monoclinic CuLiO₂ (P2₁/c) / r2SCAN+U / energy of formation -1.21 eV per atom
orthorhombic NbCuCs₂Te₄ (Pbcm) / r2SCAN / energy of formation -0.80 eV per atom
hexagonal Pd₃NaGe₂ (P6/mmm) / r2SCAN / energy of formation -0.45 eV per atom
cubic FeCo₃O₄ (Pm3̄m) / r2SCAN / energy of formation -1.11 eV per atom
MgTaNb2O3 (P4/mmm) / r2SCAN / energy of formation -1.62 eV per atom
rhombohedral Zr₂Sc₃N₄ (R3̄m) / r2SCAN / energy of formation -1.87 eV per atom
hexagonal BeOs₄B₇ (P6₃mc), without spin polarization / r2SCAN / energy of formation -0.24 eV per atom
rhombohedral GeAs₂Te₂Se₂ (R3̄m) / r2SCAN+D4 / energy of formation -0.08 eV per atom
orthorhombic BeB₂O₄ (Pna2₁) / r2SCAN / energy of formation -2.67 eV per atom
orthorhombic Zn₂AsI (Pmmn) / r2SCAN+rVV10 / energy of formation -0.36 eV per atom
CdI (Pnnm) / r2SCAN+rVV10 / energy of formation -0.47 eV per atom
SrLa2Si2O8 (R-3m) / r2SCAN+rVV10 / energy of formation -3.52 eV per atom
cubic Sn₂Cu₃Si₃P₆ (I4̄3m) / r2SCAN / energy of formation -0.14 eV per atom
orthorhombic IrRh₅RuV (Immm) / r2SCAN / energy of formation -0.20 eV per atom
GeSi2P4 (I-42m) / r2SCAN / energy of formation -0.09 eV per atom
tetragonal SrLi₂SiTe₄ (I4̄2m) / HSE06+D3 / energy of formation -0.99 eV per atom
trigonal MgGeTe₂ (P3m1) / r2SCANh / energy of formation -0.49 eV per atom
ZnBeSe2 (I-42d) / r2SCAN+rVV10 / energy of formation -0.88 eV per atom
triclinic SbNOF₈ (P1), without spin polarization / r2SCAN+rVV10 / energy of formation -1.64 eV per atom
triclinic Cs₅NiO₆ (P1̄) / r2SCAN+U / energy of formation -1.19 eV per atom
MgRuAlB6 (Pbam) / r2SCAN+rVV10 / energy of formation -0.27 eV per atom
tetragonal Al₂Zn₃As₄ (I4̄2m) / HSE06 / energy of formation -0.31 eV per atom
NbMoCN (Pmm2) / r2SCAN / energy of formation -0.71 eV per atom
cubic CoHoSb (F4̄3m) / r2SCAN / energy of formation -0.62 eV per atom